DFT results

r²SCAN+rVV10//rev-vdW-DF2 predicts that CCHC on O/Ru(0001) at an O precoverage of 3.9 atoms/nm² (in-plane cell area 1.02 nm²) (remark: the same calculation in rev-vdW-DF2 missed its lab check on clean surfaces) has a formation energy (against CH4(g) and H2(g)) of 4.27 eV and a change in adsorption energy from the clean surface (positive if weaker) of 0.67 eV.
rev-vdW-DF2 gives Mo(CO) adsorbed on Mo(110) precovered with 8.0 O per nm² (1.12 nm² cell) (remark: this method missed its lab check on clean surfaces; the layer rearranges into a higher form than its reference, and a lower one may exist) a formation energy (against Mo(s), CH4(g), H2O(g) and H2(g)) of 2.46 eV and a change in adsorption energy from the clean surface (positive if weaker) of 0.77 eV.
rev-vdW-DF2 gives CH3CH2CH2CH* on Rh(211) (remark: this method missed its lab check) a formation energy (against CH4(g) and H2(g)) of 2.00 eV.
HISS gives the O-site F dopant in amorphous InGaZnO (In/Ga/Zn = 4/1/1) (oxygen position formerly bound to gallium (1.98 Å) and indium (2.11, 2.23, 2.43 Å), electron chemical potential at the CBM, atomic references ½F2 and ½O2) (remark: a learned potential made the glass; not checked against measurements; one site in one model; includes a lasting rearrangement of the glass) a formation energy (charge -1) of 0.19 eV.
DD-PBE0 gives oxygen interstitial in a-InGaZnO4 (at a site where it rests at charge 0 as a peroxide ion, with O bonded to Ga at 2.04 Å, Zn at 2.16 Å, In at 2.27 Å, and O bonded to Ga at 2.06 Å, Ga at 2.15 Å, In at 2.42 Å, Fermi level at the conduction band minimum, against ½O2) (remark: a learned potential made the glass; not checked against measurements, and a related check on crystals missed; a single hole may be bound too weakly; one site in one model) a formation energy (charge -1) of -0.11 eV.
rev-vdW-DF2 gives Ir(C2H4)Cl2* on Ir(111) (remark: this method missed its lab check; some starts fell apart, so it may be short-lived) a formation energy (against Ir(s), CH4(g), HCl(g) and H2(g)) of 0.46 eV.